Relaxed structures from a DFT study of these cases:
- a Ge dangling bond (backed by three Ge) with P in place of the Ge near the interface of GeO2 on Ge(001)
- a Ge dangling bond (backed by three Ge) near the interface of GeO2 on Ge(001)

They can include metastable forms and reference structures, such as a clean host or a free molecule. Learned potentials proposed many of the starting structures, and made any amorphous part.

A periodic cell (Ge123H5O63P, charge -2), relaxed in r2SCAN:
192
Lattice="11.3532 0 0 0 11.3532 0 0.4811 -0.3806 28.5721" pbc="T T T"
O 1.336 0.985 0.002
O 5.062 4.752 0.15
O 5.758 0.549 0.577
O 8.61 8.21 0.803
O 3.191 2.8 0.868
H 11.175 5.38 1.005
Ge 2.196 7.575 1.209
Ge 7.186 1.343 1.305
Ge 9.825 9.426 1.329
Ge 2.049 1.582 1.512
Ge 10.209 4.32 1.532
P 4.011 9.311 1.474
Ge 4.284 4.023 1.57
Ge 7.437 7.152 1.69
Ge 0.284 8.361 2.646
Ge 8.64 11.184 2.627
Ge 2.944 5.689 2.725
Ge 0.228 2.728 2.779
Ge 3.174 11.099 2.763
Ge 5.93 2.773 2.863
Ge 5.701 8.453 2.852
Ge 8.762 5.595 3.012
Ge 10.09 1.253 4.101
Ge 4.522 1.256 4.212
Ge 1.597 4.209 4.196
Ge 1.554 9.866 4.159
Ge 7.229 9.873 4.179
Ge 7.295 4.16 4.326
Ge 4.424 6.922 4.255
Ge 10.253 7.043 4.257
Ge 3.051 2.735 5.549
Ge 8.743 2.688 5.613
Ge 2.99 8.416 5.582
Ge 8.71 8.456 5.563
Ge 0.143 11.256 5.596
Ge 0.233 5.583 5.688
Ge 5.851 5.559 5.701
Ge 5.906 11.26 5.689
Ge 1.593 1.338 6.983
Ge 10.137 4.14 7.043
Ge 7.302 7.029 7.02
Ge 4.433 9.818 7.023
Ge 7.324 1.32 7.088
Ge 4.428 4.118 7.073
Ge 1.635 7.008 7.087
Ge 10.093 9.846 7.051
Ge 3.006 -0.088 8.4
Ge 8.705 5.592 8.418
Ge 8.72 -0.091 8.511
Ge 0.216 2.739 8.456
Ge 5.881 2.733 8.473
Ge 3.049 5.583 8.493
Ge 0.184 8.425 8.456
Ge 5.869 8.416 8.452
Ge 1.623 9.845 9.849
Ge 4.421 1.308 9.851
Ge 10.161 1.331 9.904
Ge 1.611 4.158 9.905
Ge 7.296 4.194 9.852
Ge 4.475 7.003 9.905
Ge 10.111 6.99 9.871
Ge 7.265 9.839 9.903
Ge 0.234 -0.113 11.292
Ge 5.804 -0.099 11.293
Ge 3.047 2.731 11.311
Ge 8.742 2.815 11.257
Ge 5.881 5.564 11.308
Ge 11.532 5.588 11.299
Ge 8.693 8.406 11.305
Ge 3.055 8.464 11.284
Ge 7.233 1.417 12.576
Ge 1.656 1.275 12.738
Ge 4.451 4.167 12.748
Ge 1.617 7.034 12.663
Ge 7.265 6.986 12.739
Ge 10.157 9.822 12.694
Ge 10.133 4.182 12.763
Ge 4.408 9.86 12.796
Ge 8.654 -0.014 13.887
Ge 0.247 2.709 14.1
Ge 2.992 5.619 14.098
Ge 5.884 2.739 14.151
Ge 8.713 5.629 14.18
Ge 0.249 8.402 14.153
Ge 5.816 8.39 14.157
Ge 3.027 -0.083 14.298
Ge 7.346 9.883 15.318
Ge 10.086 1.265 15.379
Ge 1.653 4.14 15.516
Ge 7.286 4.186 15.575
Ge 4.302 7.04 15.624
Ge 10.201 6.981 15.607
Ge 4.557 1.293 15.677
Ge 1.574 9.81 15.74
Ge 9.188 8.975 16.591
Ge 8.96 2.888 16.799
Ge 10.907 10.797 16.751
Ge 6.052 -0.217 16.91
Ge 3.375 3.072 16.932
Ge 11.372 5.268 16.923
Ge 5.667 5.48 16.891
Ge 2.963 8.415 17.271
O 10.139 4.069 17.352
O 4.505 4.305 17.571
H 6.93 0.6 17.853
O 6.449 6.431 18.188
O 8.391 8.884 18.195
O 8.438 2.14 18.334
H 0.598 5.618 18.275
O 10.79 0.211 18.374
O 2.563 2.47 18.394
Ge 4.712 9.727 18.378
O 2.099 7.452 18.575
O 3.957 11.084 19.243
O 10.67 7.539 19.288
O 6.689 3.856 19.565
O 5.507 8.738 19.637
O 1.102 9.775 19.644
Ge 6.372 7.224 19.747
Ge 9.193 8.43 19.674
Ge 8.197 2.975 19.839
Ge 0.949 8.037 19.771
Ge 11.073 10.821 19.92
Ge 2.595 2.959 20.066
O 9.583 3.963 20.177
O 3.806 4.187 20.34
O 1.081 3.729 20.422
O 7.968 7.485 20.463
O 9.726 9.862 20.539
Ge 5.481 4.404 20.729
Ge 3.939 0.21 20.909
O 5.651 6.132 20.927
O 11.494 0.74 20.998
O 2.847 1.556 21.07
O 7.992 1.886 21.192
Ge 10.929 3.886 21.284
O 5.562 0.682 21.352
O 1.195 7.651 21.454
O 3.445 10.199 21.866
O 10.842 5.47 21.953
Ge 6.519 1.901 22.149
O 5.856 3.526 22.197
O 10.687 2.768 22.596
O 5.649 8.426 22.557
Ge 11.228 1.109 22.687
Ge 0.385 6.729 22.723
Ge 4.349 9.462 23.165
O 10.021 0.026 23.267
O 3.398 2.82 23.641
O 7.677 6.425 23.615
O 10.42 7.545 23.583
O 1.296 0.965 23.692
O 1.699 6.153 23.714
Ge 6.083 7.16 23.722
O 6.86 1.522 23.799
O 4.659 6.1 23.843
H 3.94 3.502 24.055
O 3.164 8.547 24.059
O 4.92 10.798 24.137
Ge 3.146 6.836 24.459
O 7.836 10.349 24.542
Ge 2.096 2.213 24.633
Ge 9.199 6.688 24.55
Ge 6.453 0.059 24.674
Ge 9.412 -0.261 24.893
O 0.95 3.5 24.87
O 9.961 5.157 24.936
O 5.985 8.174 25.161
O 10.308 9.791 25.594
H 9.336 0.995 25.732
Ge 11.13 4.263 25.908
O 8.685 7.55 25.996
O 2.814 1.533 26.073
O 3.024 6.479 26.147
O 6.326 0.561 26.335
O 1.559 10.351 26.346
O 0.523 7.749 26.535
Ge 7.042 7.931 26.523
O 10.285 2.948 26.72
Ge 11.5 9.42 26.791
Ge 2.625 0.134 27.103
O 0.638 5.134 27.138
O 6.355 6.52 27.266
Ge 1.661 6.6 27.325
O 4.118 10.622 27.432
O 6.876 9.364 27.51
Ge 5.853 10.806 27.612
O 8.162 4.386 27.681
Ge 9.361 3.202 28.209
O 10.92 9.784 28.404
O 8.561 1.648 28.502
Ge 6.958 5.399 28.483

A periodic cell (Ge123H5O63P, charge -1, net moment 1 μB), relaxed in r2SCAN:
192
Lattice="11.3532 0 0 0 11.3532 0 0.4811 -0.3806 28.5721" pbc="T T T"
O 5.043 4.768 0.123
O 5.771 0.551 0.584
O 8.592 8.222 0.797
O 3.182 2.798 0.852
H 11.16 5.407 1.015
Ge 7.197 1.355 1.301
Ge 2.162 7.557 1.25
Ge 9.789 9.455 1.317
P 3.97 9.286 1.416
Ge 2.028 1.587 1.486
Ge 4.284 4.018 1.54
Ge 10.196 4.342 1.537
Ge 7.42 7.15 1.667
Ge 0.245 8.387 2.641
Ge 8.619 11.192 2.636
Ge 2.95 5.67 2.722
Ge 3.135 11.092 2.74
Ge 0.212 2.733 2.764
Ge 5.924 2.776 2.846
Ge 5.67 8.435 2.829
Ge 8.738 5.606 3.01
Ge 10.079 1.263 4.092
Ge 4.507 1.25 4.183
Ge 1.575 4.21 4.184
Ge 10.233 7.048 4.25
Ge 1.534 9.868 4.157
Ge 7.195 9.872 4.161
Ge 7.277 4.166 4.317
Ge 4.404 6.923 4.255
Ge 3.035 2.733 5.531
Ge 8.724 2.691 5.606
Ge 2.97 8.417 5.582
Ge 8.686 8.46 5.553
Ge 0.124 11.26 5.59
Ge 0.214 5.586 5.678
Ge 5.83 5.559 5.696
Ge 5.881 11.261 5.676
Ge 1.58 1.339 6.97
Ge 10.12 4.142 7.033
Ge 7.285 7.03 7.009
Ge 4.414 9.82 7.017
Ge 10.074 9.848 7.041
Ge 7.305 1.317 7.073
Ge 4.41 4.115 7.062
Ge 1.616 7.006 7.08
Ge 2.989 -0.088 8.393
Ge 0.197 2.738 8.445
Ge 8.685 5.589 8.41
Ge 0.158 8.419 8.448
Ge 5.852 8.418 8.443
Ge 8.697 -0.095 8.501
Ge 5.861 2.727 8.464
Ge 3.026 5.573 8.486
Ge 4.404 1.305 9.845
Ge 7.277 4.187 9.842
Ge 1.602 9.841 9.835
Ge 10.142 1.327 9.891
Ge 1.592 4.15 9.899
Ge 4.459 6.996 9.89
Ge 10.088 6.986 9.864
Ge 7.249 9.835 9.897
Ge 8.719 2.802 11.249
Ge 0.213 -0.119 11.281
Ge 5.785 -0.107 11.286
Ge 3.028 2.724 11.306
Ge 5.862 5.558 11.299
Ge 11.508 5.577 11.289
Ge 8.673 8.399 11.3
Ge 3.032 8.451 11.269
Ge 7.213 1.406 12.573
Ge 1.598 7.021 12.648
Ge 1.636 1.265 12.727
Ge 4.434 4.161 12.74
Ge 7.247 6.978 12.732
Ge 10.14 9.817 12.684
Ge 10.113 4.171 12.752
Ge 4.391 9.847 12.781
Ge 8.637 -0.025 13.884
Ge 5.863 2.73 14.148
Ge 11.578 2.694 14.091
Ge 2.974 5.611 14.09
Ge 11.588 8.393 14.139
Ge 8.691 5.613 14.171
Ge 5.795 8.378 14.151
Ge 3.004 -0.102 14.286
Ge 7.329 9.87 15.311
Ge 10.069 1.253 15.376
Ge 1.636 4.127 15.501
Ge 7.27 4.173 15.574
Ge 4.283 7.028 15.622
Ge 10.188 6.97 15.585
Ge 4.535 1.277 15.663
Ge 1.562 9.79 15.734
Ge 9.174 8.957 16.582
Ge 10.894 10.779 16.739
Ge 8.949 2.879 16.797
Ge 6.04 -0.223 16.9
Ge 3.349 3.05 16.925
Ge 11.361 5.262 16.908
Ge 5.648 5.466 16.888
O 10.117 4.076 17.336
Ge 2.955 8.407 17.279
O 4.493 4.275 17.548
H 6.922 0.612 17.825
O 6.412 6.431 18.182
O 8.395 8.855 18.19
O 8.45 2.141 18.34
H 0.592 5.621 18.255
O 10.793 0.181 18.363
O 2.531 2.472 18.39
Ge 4.711 9.724 18.38
O 2.098 7.442 18.581
O 3.967 11.092 19.236
O 10.676 7.519 19.312
O 6.721 3.878 19.568
O 5.509 8.74 19.638
Ge 6.364 7.219 19.747
Ge 9.195 8.412 19.676
O 1.106 9.759 19.669
Ge 8.226 2.992 19.841
Ge 0.956 8.021 19.791
Ge 11.073 10.806 19.918
Ge 2.603 2.958 20.065
O 9.617 3.977 20.178
O 3.834 4.167 20.317
O 1.11 3.756 20.454
O 7.964 7.468 20.457
O 9.72 9.853 20.532
Ge 5.499 4.403 20.729
Ge 3.961 0.22 20.902
O 5.644 6.132 20.931
O 11.489 0.74 20.982
O 2.85 1.55 21.064
O 8.021 1.901 21.192
O 5.584 0.702 21.337
Ge 10.949 3.891 21.302
O 1.227 7.616 21.467
O 3.485 10.203 21.86
O 10.861 5.453 22.025
Ge 6.547 1.909 22.144
O 5.875 3.53 22.201
O 10.7 2.762 22.603
O 5.686 8.419 22.565
Ge 11.232 1.102 22.674
Ge 0.413 6.728 22.756
Ge 4.395 9.476 23.157
O 10.028 0.014 23.255
O 3.411 2.8 23.623
O 10.449 7.557 23.609
O 1.289 0.96 23.698
O 7.709 6.426 23.668
Ge 6.117 7.172 23.75
O 6.913 1.521 23.788
O 1.714 6.194 23.795
O 4.683 6.122 23.896
H 3.944 3.499 24.023
O 3.199 8.583 24.06
O 4.97 10.812 24.128
Ge 3.18 6.886 24.492
Ge 2.108 2.207 24.62
Ge 9.236 6.71 24.592
O 7.878 10.346 24.583
Ge 6.5 0.069 24.671
Ge 9.465 -0.275 24.895
O 0.991 3.517 24.885
O 10.032 5.21 25.033
O 6.018 8.211 25.171
O 10.393 9.775 25.562
H 9.42 0.975 25.748
Ge 11.214 4.291 25.957
O 8.716 7.587 26.029
O 2.821 1.508 26.054
O 3.076 6.61 26.206
O 6.36 0.583 26.331
O 1.622 10.264 26.396
Ge 7.067 7.958 26.534
O 0.483 7.728 26.732
O 10.355 2.983 26.764
Ge 11.506 9.429 26.836
Ge 2.645 0.122 27.096
O 0.794 5.115 27.184
O 6.37 6.532 27.247
Ge 1.727 6.626 27.375
O 6.887 9.375 27.541
O 4.149 10.647 27.452
Ge 5.884 10.832 27.603
O 8.154 4.372 27.667
Ge 9.368 3.214 28.213
O 10.847 9.861 28.403
O 8.583 1.651 28.501
Ge 6.953 5.398 28.455
O 1.808 0.606 28.55

A periodic cell (Ge123H5O63P), relaxed in r2SCAN:
192
Lattice="11.3532 0 0 0 11.3532 0 0.4811 -0.3806 28.5721" pbc="T T T"
O 5.017 4.778 0.101
O 5.782 0.554 0.592
O 8.569 8.229 0.794
O 3.17 2.786 0.852
H 11.149 5.428 1.034
Ge 7.211 1.361 1.295
Ge 2.138 7.54 1.304
Ge 9.758 9.473 1.309
P 3.926 9.257 1.354
Ge 1.995 1.585 1.457
Ge 4.285 4.005 1.516
Ge 10.181 4.358 1.54
Ge 7.398 7.14 1.639
Ge 0.208 8.407 2.645
Ge 8.599 11.191 2.643
Ge 2.962 5.646 2.728
Ge 3.081 11.071 2.723
Ge 0.19 2.732 2.755
Ge 5.921 2.771 2.83
Ge 5.631 8.405 2.811
Ge 8.711 5.61 3.01
Ge 10.063 1.263 4.089
Ge 7.156 9.865 4.143
Ge 4.493 1.231 4.15
Ge 1.552 4.205 4.176
Ge 10.211 7.043 4.246
Ge 1.509 9.859 4.17
Ge 7.258 4.163 4.313
Ge 4.383 6.915 4.268
Ge 3.017 2.718 5.514
Ge 8.659 8.454 5.542
Ge 8.705 2.689 5.604
Ge 2.949 8.41 5.592
Ge 0.102 11.259 5.591
Ge 5.814 5.55 5.697
Ge 0.193 5.58 5.674
Ge 5.854 11.252 5.667
Ge 1.566 1.334 6.964
Ge 10.102 4.135 7.03
Ge 7.27 7.024 7.005
Ge 4.397 9.816 7.018
Ge 10.049 9.843 7.033
Ge 7.284 1.309 7.063
Ge 4.392 4.101 7.051
Ge 1.594 6.995 7.08
Ge 2.974 -0.092 8.394
Ge 0.181 2.731 8.442
Ge 8.669 5.581 8.409
Ge 5.839 8.414 8.441
Ge 11.484 8.409 8.444
Ge 8.674 -0.103 8.496
Ge 5.842 2.715 8.46
Ge 3.004 5.554 8.481
Ge 4.388 1.299 9.847
Ge 7.26 4.177 9.838
Ge 1.581 9.834 9.827
Ge 10.124 1.318 9.883
Ge 1.575 4.137 9.899
Ge 4.446 6.983 9.879
Ge 10.068 6.978 9.865
Ge 7.234 9.828 9.899
Ge 8.7 2.789 11.246
Ge 0.196 -0.126 11.276
Ge 5.771 -0.114 11.285
Ge 3.014 2.717 11.31
Ge 5.847 5.55 11.297
Ge 11.49 5.567 11.285
Ge 3.013 8.436 11.256
Ge 8.658 8.393 11.304
Ge 7.198 1.396 12.577
Ge 1.584 7.009 12.641
Ge 1.621 1.255 12.724
Ge 4.422 4.154 12.742
Ge 10.098 4.16 12.747
Ge 7.232 6.968 12.732
Ge 10.128 9.812 12.684
Ge 4.378 9.834 12.771
Ge 8.626 -0.032 13.888
Ge 11.564 2.684 14.089
Ge 2.964 5.606 14.09
Ge 11.581 8.387 14.131
Ge 5.851 2.725 14.152
Ge 8.676 5.601 14.168
Ge 5.779 8.368 14.151
Ge 2.989 -0.117 14.28
Ge 7.318 9.86 15.31
Ge 10.058 1.247 15.381
Ge 1.626 4.118 15.495
Ge 7.262 4.165 15.581
Ge 4.27 7.022 15.627
Ge 10.18 6.963 15.571
Ge 4.52 1.265 15.658
Ge 1.555 9.775 15.735
Ge 9.168 8.947 16.578
Ge 10.889 10.768 16.735
Ge 8.946 2.877 16.806
Ge 6.035 -0.224 16.896
Ge 3.334 3.038 16.926
Ge 11.355 5.263 16.899
Ge 5.639 5.462 16.891
O 10.106 4.087 17.334
Ge 2.955 8.406 17.296
O 4.492 4.255 17.534
H 6.921 0.626 17.804
H 0.593 5.639 18.237
O 6.385 6.441 18.183
O 8.406 8.832 18.19
O 10.807 0.163 18.359
O 8.469 2.149 18.357
O 2.514 2.482 18.396
Ge 4.716 9.729 18.391
O 2.105 7.441 18.6
O 3.985 -0.247 19.239
O 10.69 7.51 19.346
O 6.754 3.904 19.578
O 5.519 8.751 19.647
Ge 9.204 8.406 19.683
O 1.118 9.754 19.702
Ge 6.365 7.223 19.753
Ge 0.969 8.015 19.819
Ge 8.256 3.014 19.854
Ge 11.081 10.803 19.922
Ge 2.615 2.966 20.072
O 9.648 3.999 20.196
O 3.862 4.161 20.303
O 1.138 3.78 20.486
O 7.968 7.464 20.459
O 9.72 9.857 20.529
Ge 5.521 4.41 20.735
Ge 3.986 0.237 20.906
O 5.646 6.141 20.942
O 11.496 0.75 20.974
O 2.861 1.555 21.068
O 8.05 1.922 21.202
O 5.607 0.723 21.341
Ge 10.973 3.902 21.329
O 1.258 7.596 21.491
O 3.522 10.215 21.863
Ge 6.574 1.925 22.15
O 10.891 5.441 22.103
O 5.895 3.543 22.21
O 10.719 2.761 22.62
O 5.715 8.417 22.578
Ge 11.252 1.102 22.67
Ge 0.439 6.738 22.796
Ge 4.435 9.495 23.159
O 10.069 -0.01 23.252
O 3.431 2.818 23.613
O 10.47 7.573 23.637
O 1.299 0.98 23.713
O 7.735 6.43 23.723
O 6.96 1.532 23.79
Ge 6.144 7.187 23.78
O 1.726 6.247 23.883
H 3.95 3.536 23.996
O 4.7 6.149 23.957
O 3.232 8.626 24.077
O 5.015 10.829 24.129
Ge 3.209 6.942 24.536
Ge 2.133 2.228 24.615
Ge 9.267 6.733 24.634
O 7.921 10.355 24.613
Ge 6.546 0.083 24.671
Ge 9.517 -0.279 24.896
O 1.05 3.56 24.924
O 10.098 5.267 25.129
O 6.049 8.252 25.183
O 10.442 9.767 25.57
H 9.501 0.974 25.746
O 2.852 1.503 26.037
Ge 11.295 4.336 26.013
O 8.742 7.616 26.067
O 6.394 0.596 26.334
O 3.123 6.737 26.272
O 1.663 10.225 26.429
Ge 7.086 7.978 26.549
O 10.431 3.026 26.811
O 0.477 7.744 26.917
Ge 11.516 9.456 26.882
Ge 2.665 0.128 27.081
O 0.918 5.139 27.241
O 6.378 6.536 27.226
Ge 1.789 6.677 27.431
O 4.169 10.676 27.481
O 6.884 9.377 27.579
Ge 5.906 10.85 27.597
O 8.138 4.346 27.652
Ge 9.376 3.222 28.213
Ge 6.943 5.387 28.423
O 10.804 9.924 28.417
O 1.792 0.619 28.516
O 8.617 1.647 28.505

A periodic cell (Ge123H5O63P), relaxed in HSE06:
192
Lattice="11.3532 0 0 0 11.3532 0 0.4811 -0.3806 28.5721" pbc="T T T"
O 5.011 4.797 0.13
O 5.794 0.535 0.578
O 8.566 8.24 0.823
O 3.161 2.792 0.884
H 11.16 5.428 1.045
Ge 7.201 1.349 1.301
Ge 2.134 7.537 1.315
Ge 9.755 9.478 1.325
P 3.912 9.258 1.376
Ge 1.991 1.585 1.47
Ge 4.278 4.009 1.53
Ge 10.183 4.362 1.548
Ge 7.391 7.146 1.642
Ge 2.954 5.648 2.739
Ge 0.202 8.404 2.652
Ge 3.068 11.067 2.736
Ge 8.591 11.191 2.655
Ge 0.183 2.729 2.761
Ge 5.911 2.762 2.833
Ge 5.619 8.402 2.818
Ge 8.702 5.61 3.011
Ge 10.056 1.263 4.094
Ge 7.145 9.863 4.146
Ge 4.484 1.227 4.154
Ge 1.543 4.204 4.179
Ge 10.204 7.041 4.248
Ge 1.498 9.854 4.178
Ge 7.25 4.159 4.312
Ge 4.374 6.915 4.276
Ge 3.009 2.718 5.512
Ge 8.651 8.454 5.539
Ge 8.698 2.688 5.604
Ge 2.941 8.409 5.595
Ge 11.445 11.257 5.595
Ge 5.808 5.546 5.697
Ge 0.185 5.579 5.675
Ge 5.846 11.25 5.67
Ge 1.559 1.334 6.96
Ge 4.384 4.098 7.048
Ge 10.093 4.134 7.029
Ge 7.264 7.022 7
Ge 4.388 9.814 7.018
Ge 10.039 9.841 7.031
Ge 7.277 1.308 7.061
Ge 1.586 6.993 7.079
Ge 2.965 -0.092 8.389
Ge 0.173 2.729 8.436
Ge 8.661 5.582 8.404
Ge 5.833 8.411 8.434
Ge 11.474 8.407 8.439
Ge 8.665 -0.105 8.493
Ge 5.834 2.713 8.455
Ge 2.996 5.551 8.476
Ge 4.38 1.298 9.841
Ge 7.251 4.177 9.83
Ge 1.572 9.833 9.819
Ge 10.117 1.317 9.876
Ge 1.567 4.134 9.893
Ge 4.438 6.981 9.869
Ge 10.059 6.978 9.86
Ge 7.226 9.825 9.892
Ge 8.693 2.789 11.235
Ge 3.006 8.435 11.243
Ge 5.762 -0.118 11.275
Ge 11.539 -0.128 11.267
Ge 3.005 2.715 11.302
Ge 5.837 5.548 11.286
Ge 11.482 5.564 11.275
Ge 8.65 8.393 11.297
Ge 7.191 1.394 12.562
Ge 1.579 7.008 12.625
Ge 1.613 1.251 12.713
Ge 4.413 4.153 12.731
Ge 10.091 4.157 12.734
Ge 7.222 6.968 12.718
Ge 10.12 9.811 12.676
Ge 4.368 9.831 12.758
Ge 8.618 -0.03 13.877
Ge 5.843 2.719 14.132
Ge 11.556 2.682 14.075
Ge 2.955 5.606 14.077
Ge 8.667 5.599 14.149
Ge 5.769 8.366 14.136
Ge 11.578 8.386 14.113
Ge 2.979 -0.122 14.264
Ge 7.307 9.861 15.295
Ge 10.049 1.251 15.37
Ge 1.616 4.116 15.48
Ge 10.172 6.964 15.542
Ge 4.51 1.263 15.636
Ge 7.252 4.161 15.555
Ge 4.263 7.023 15.612
Ge 1.546 9.771 15.717
Ge 9.166 8.947 16.55
Ge 10.884 10.769 16.716
Ge 8.934 2.882 16.791
Ge 6.021 -0.224 16.881
Ge 3.326 3.033 16.901
Ge 11.34 5.265 16.874
Ge 5.633 5.454 16.864
O 10.084 4.103 17.299
Ge 2.945 8.402 17.276
O 4.489 4.244 17.487
H 6.91 0.629 17.785
H 0.585 5.647 18.207
O 6.389 6.411 18.158
O 8.422 8.814 18.161
O 10.822 0.138 18.347
O 8.457 2.159 18.338
O 2.529 2.467 18.375
Ge 4.706 9.724 18.374
O 2.094 7.433 18.567
O 3.993 11.084 19.249
O 10.685 7.494 19.332
O 6.76 3.901 19.578
O 5.522 8.723 19.592
Ge 6.366 7.205 19.715
Ge 9.204 8.391 19.655
O 1.109 9.72 19.682
Ge 8.254 3.008 19.84
Ge 0.964 7.988 19.795
Ge 11.089 10.778 19.907
Ge 2.621 2.952 20.045
O 9.653 3.972 20.189
O 3.869 4.141 20.27
O 7.963 7.454 20.418
O 1.136 3.745 20.454
O 9.722 9.839 20.493
Ge 5.516 4.405 20.714
Ge 3.995 0.229 20.906
O 5.639 6.132 20.899
O 11.531 0.692 20.978
O 2.887 1.558 21.049
O 8.037 1.922 21.185
O 5.606 0.724 21.346
Ge 10.982 3.875 21.309
O 1.239 7.565 21.463
O 3.541 10.219 21.876
Ge 6.572 1.929 22.14
O 10.921 5.398 22.105
O 5.89 3.54 22.184
O 10.734 2.721 22.582
O 5.709 8.398 22.579
Ge 11.289 1.076 22.661
Ge 0.44 6.718 22.78
Ge 4.448 9.488 23.164
O 10.13 -0.04 23.268
O 10.464 7.533 23.621
O 1.335 1 23.699
O 3.437 2.855 23.652
O 7.729 6.413 23.715
O 6.948 1.546 23.781
Ge 6.141 7.168 23.771
O 1.735 6.26 23.861
H 3.952 3.567 24.042
O 4.696 6.144 23.961
O 3.254 8.619 24.086
O 5.048 10.812 24.125
Ge 3.209 6.937 24.534
Ge 2.139 2.241 24.627
Ge 9.258 6.711 24.621
O 7.937 10.387 24.597
Ge 6.559 0.099 24.666
Ge 9.538 -0.283 24.896
O 1.033 3.545 24.947
O 10.089 5.26 25.144
O 6.059 8.229 25.169
O 10.422 9.763 25.616
H 9.529 0.984 25.727
O 2.842 1.512 26.048
Ge 11.283 4.331 26.025
O 8.727 7.599 26.042
O 6.396 0.587 26.33
O 3.105 6.722 26.264
O 1.643 10.259 26.433
Ge 7.083 7.966 26.538
O 10.418 3.034 26.831
Ge 11.52 9.468 26.906
O 0.505 7.767 26.961
Ge 2.665 0.137 27.087
O 0.9 5.152 27.24
O 6.387 6.531 27.228
Ge 1.793 6.669 27.44
O 4.169 10.687 27.472
O 6.863 9.366 27.551
Ge 5.902 10.844 27.588
O 8.124 4.33 27.69
Ge 9.37 3.218 28.231
Ge 6.935 5.389 28.43
O 10.823 9.924 28.446
O 1.807 0.624 28.526
O 8.627 1.647 28.54
